First-principles data

Compound  Symmetry  Theory  Result
monoclinic C₂H₁₀N₂O₆P₂Zn₂  P2₁/c  HSE06 hybrid DFT  calculated least direct gap 7.15 eV; calculated band gap with spin-orbit coupling 7.09 eV
rhombohedral Na₃La₃SnS₈  R3̄m  HSE06 hybrid DFT  calculated least direct gap 1.84 eV; calculated band gap with spin-orbit coupling 1.78 eV; calculated least direct gap with spin-orbit coupling 1.78 eV
trigonal Eu₂H₃Br  P3̄m1  HSE06 hybrid DFT  calculated least direct gap 1.70 eV
trigonal Cs₂Al₂Sb₂O₇  P3̄m1  GW (G₀W₀@r²SCAN)  calculated least direct gap 6.07 eV; quasiparticle weight at valence top 0.80; quasiparticle weight at conduction bottom 0.84; calculated band gap with spin-orbit coupling 5.99 eV; calculated least direct gap with spin-orbit coupling 6.06 eV